1. Cu(CH3C(CH2)CH3)* → Cu* + CH3C(CH2)CH3* on θ-CuAl2(001) (Al termination): optB88-vdW//rev-vdW-DF2 (remark: this method puts whole depositions too far uphill; the surface itself rearranges) reaction energy (each species adsorbed separately) -0.06 eV
2. bare tungsten(110), reaction Mo(CO)6 → Mo(CO)5* + CO* at a full inhibitor layer of hexafluoroacetylacetone (enol) (bound by Hhfac → C5HO2F6* + ½ H2; 2.0 per nm²), in-plane cell area 1.48 nm²: r2SCAN+rVV10 (remark: not checked against measurements; the inhibitors move aside, over an unknown barrier) reaction energy (from the separated reactants to the adsorbed products) -1.39 eV
3. (110) surface of niobium carrying 0.8 Cl per nm² on the terrace, etch step *NbO + *Cl → NbOCl(g) (the Nb is an adatom, and takes Cl from the terrace), 1.23 nm² slab cell: r2SCAN+rVV10 (remark: not checked against measurements; the open-shell product is less sure) reaction energy (to the separated products) 5.93 eV, desorption energy of the gaseous product 5.63 eV, desorption energy of the gaseous product (from its lowest adsorbed form found) 5.90 eV
4. surface dissociation step CH3NH2* + * → CH2NH2* + H* on N/Ti-terminated TiN(100): RPBE//rev-vdW-DF2 (remark: not checked against measurements) reaction energy (each species adsorbed separately) 1.16 eV
5. SiHCH2CHCH2(a) → SiCH2CHCH2(a) + H(a) on the Si-terminated (111) face of CoSi2: rev-vdW-DF2 (remark: not checked against measurements) reaction energy (each species adsorbed separately) -0.14 eV
6. CH3CH2NHCH3* dissociation to CH3CHNHCH3* + H* at the (111) surface of iridium: rev-vdW-DF2 (remark: not checked against measurements) reaction energy (each species adsorbed separately) -0.35 eV
7. SiI4(a) → SiI3(a) + I(a) on the Si-terminated (10-12) face of NbSi2: RPBE//rev-vdW-DF2 (remark: not checked against measurements) reaction energy (each species adsorbed separately) -1.37 eV
8. CH3CH* → CH3* + CH* reaction on silicon-terminated MnP-type RhSi(011) (axes b < a < c): optB88-vdW//rev-vdW-DF2 (remark: not checked against measurements) reaction energy (each species adsorbed separately) 0.40 eV
9. the reaction Rh(CH2CHCHCH2)(Cp)* → Rh(CH2CHCHCH2)* + (Cp)* on Rh(211): rev-vdW-DF2 (remark: this method puts whole depositions too far uphill) reaction energy (each species adsorbed separately) -1.20 eV
10. reaction Ru(acac)2(CO)2* → Ru(acac)(CO)2* + acac* on Al-terminated RuAl(100), acac: acetylacetonate: RPBE//rev-vdW-DF2 (remark: this method puts whole depositions too far uphill) reaction energy (each species adsorbed separately) -2.31 eV
11. bare molybdenum(110), reaction [O]* + Mo(CO)6 → [O]Mo(CO)5* + CO at a full inhibitor layer of butanoic acid (bound by nPrCOOH → C4H7O* + O* + ½ H2; 3.9 per nm²), less one molecule per cell,, in-plane cell area 1.54 nm²: rev-vdW-DF2//r2SCAN+rVV10 (remark: not checked against measurements; other bonds change too) reaction energy (from the separated reactants to the adsorbed products) -1.10 eV, reaction energy (from the separated reactants to the separated products) -0.34 eV
12. non-crystalline SiO2 with 4.1 surface OH groups per square nanometer, reaction O-H* + Ru(EtCp)(dmpd) → O-Ru(EtCp)* + Hdmpd (Ru(EtCp)(dmpd) = (2,4-dimethylpentadienyl)(ethylcyclopentadienyl)ruthenium) at a full inhibitor layer of acetic acid (bound by AcOH + OH* → C2H3O2* + H2O; 3.4 per nm²), in-plane cell area 1.45 nm²: HSE06-D3(BJ)//r2SCAN+rVV10 (remark: not checked against measurements; one patch of a glass that a learned potential made; the slab has a lower form) reaction energy (from the separated reactants to the adsorbed products) 0.93 eV, reaction energy (from the separated reactants to the separated products) 1.49 eV